Simulation summary

formula & space group & method & remark & magnetic moment [μB/atom] \\
\hline
ScZr2N3 & I4/mmm & DFT (r2SCAN) & - & 0.00 \\
Hf5TiN5 & C2/m, monoclinic & DFT (r2SCAN) & - & 0.00 \\
TaV3O10 & P4/n, tetragonal & r2SCAN+rVV10 & - & 0.00 \\
RbCrVO3F3 & P2_1/m, monoclinic & r2SCAN+U & the magnetic order is undecided & 0.33 \\
HgBeTe2 & I-42d, tetragonal & HSE06+D3 & - & 0.00 \\
MgGa6Al5Nb3O24 & Cm, monoclinic & DFT (r2SCAN) & - & 0.00 \\
Zr5NbN5H2 & P63mc & DFT (r2SCAN) & - & 0.00 \\
ordered Sn0.5Si0.5O2 & P-1, triclinic & DFT (r2SCAN) & - & 0.00 \\